compound	space group	method	remark	result	measured
Ca7 N9 Nb1 Si2	P21/m, No. 11	HSE06	-	ε∞ 4.93; refractive index 2.22; birefringence 0.077; sub-bandgap reflectance 0.144; high-frequency polarizability α∞ 36.1 Å³ per formula unit	-
TaNbO5	Cc	HSE06	-	ε∞ 4.71; refractive index 2.17; birefringence 0.243; sub-bandgap reflectance 0.136; high-frequency polarizability α∞ 12.0 Å³ per formula unit	-
RbO3	P21/c	HSE06	-	ε∞ 2.33; refractive index 1.53; birefringence 0.242; sub-bandgap reflectance 0.043; high-frequency polarizability α∞ 5.19 Å³ per formula unit	-
Ba2 O6 Sn1 V1	I4/mmm, No. 139	r²SCAN+U and HSE06	-	ε∞ 4.77; ionic dielectric constant ε_ion 23.0; refractive index 2.18; birefringence 0.085; sub-bandgap reflectance 0.138; high-frequency polarizability α∞ 17.6 Å³ per formula unit	-
HfB2O5	P21/c	r2SCAN	-	ε∞ 3.78; ionic dielectric constant ε_ion 7.15; refractive index 1.94; birefringence 0.027; sub-bandgap reflectance 0.103; high-frequency polarizability α∞ 7.80 Å³ per formula unit	-
Ba2 Cl1 Cs1 S4 Sn1	I4/mcm, No. 140	HSE06	-	ε∞ 4.18; refractive index 2.04; birefringence 0.131; sub-bandgap reflectance 0.118; high-frequency polarizability α∞ 33.1 Å³ per formula unit	-
Cr1 O6 Pd1 Sn1	P42nm, No. 102	r²SCAN and PBEsol+U	-	ε∞ 13.3; ionic dielectric constant ε_ion 11.7; refractive index 3.64; birefringence 0.309; sub-bandgap reflectance 0.324; high-frequency polarizability α∞ 18.5 Å³ per formula unit	-
MgCO3	P321	HSE06	-	ε∞ 2.61; refractive index 1.62; birefringence 0.175; sub-bandgap reflectance 0.055; high-frequency polarizability α∞ 3.93 Å³ per formula unit	MgCO3 (magnesite, R-3c): size of the birefringence = 0.202 (single crystal, at 589 nm); MgCO3 (trigonal): refractive index = 1.7 (at 589 nm, higher of two listed values)
åkermanite-type Sr2CuSi2O7	-	r²SCAN and HSE06	-	ε∞ 2.85; ionic dielectric constant ε_ion 5.89; refractive index 1.69; birefringence 0.049; sub-bandgap reflectance 0.065; high-frequency polarizability α∞ 15.2 Å³ per formula unit	-
F5 O1 V3	C2/m, No. 12	PBEsol+U	-	ε∞ 10.1; ionic dielectric constant ε_ion 6.79; refractive index 3.19; birefringence 2.599; sub-bandgap reflectance 0.273; high-frequency polarizability α∞ 19.1 Å³ per formula unit	-
CaMn2F10	C2	r²SCAN+U and HSE06	has imaginary modes	ε∞ 2.31; refractive index 1.52; birefringence 0.015; sub-bandgap reflectance 0.043; high-frequency polarizability α∞ 13.6 Å³ per formula unit; highest LO frequency of the IR-active modes 783 cm^-1	-
changoite (Na2Zn(SO4)2·4H2O)	-	HSE06	-	ε∞ 2.26; refractive index 1.50; birefringence 0.002; sub-bandgap reflectance 0.041; high-frequency polarizability α∞ 17.3 Å³ per formula unit	refractive index = 1.511 (at 589 nm, middle principal value)
Cr4 Ga1 Ni1 S8	F-43m, No. 216	HSE06	-	ε∞ 8.90; refractive index 2.98; birefringence 0.000; sub-bandgap reflectance 0.248; high-frequency polarizability α∞ 41.9 Å³ per formula unit	-
AcBr3	P63/m	HSE06	-	ε∞ 3.72; refractive index 1.93; birefringence 0.066; sub-bandgap reflectance 0.101; high-frequency polarizability α∞ 15.1 Å³ per formula unit	-
As1 O3 Sc1	R3m, No. 160	HSE06	-	ε∞ 3.52; refractive index 1.88; birefringence 0.108; sub-bandgap reflectance 0.093; high-frequency polarizability α∞ 7.91 Å³ per formula unit	-
Nb1 O8 V3	Cm, No. 8	r²SCAN+U and HSE06	-	ε∞ 5.03; ionic dielectric constant ε_ion 10.5; refractive index 2.24; birefringence 0.154; sub-bandgap reflectance 0.147; high-frequency polarizability α∞ 20.0 Å³ per formula unit	-